Computed values

With LDA, we obtain for a substitutional Zn impurity at the In site (Zn_In) (site 1 of 2) in GaIn2N3 (P3m1) (1 in every 8 substituted) a calculated E_LUMO − E_HOMO of 0.000 eV.

Calculations on a substitutional Si impurity at the P site (Si_P) (next to 3 Ga and 1 In) in ordered In0.5Ga0.5P0.5As0.5 (Cm) (1 in every 8 substituted) with PBE yield a calculated E_LUMO − E_HOMO of 0.000 eV.